Computed values

Crystal	Space group	Functional	Remark	Energy of mixing from AgSe and AgS in the C2/m structure [meV/atom]
ordered AgSe0.25S0.75	Pm	r2SCAN	doubtful: the cell and its end members may not have kept one structure	3.497